| formula | symmetry | method | theoretical occupied-unoccupied gap [eV] | highest spin moment of any atom [μB] |
|---|---|---|---|---|
| Rb2NiF4 | I4/mmm | DD-RSH-CAM | 10.43 | 1.873 |